Compound	Space group	Functional	Remark	Hole conductivity effective mass (directional harmonic mean) [m₀]
monoclinic Li$_3$SbSeS$_3$	Cm, monoclinic	PBEsol	doubtful	1.618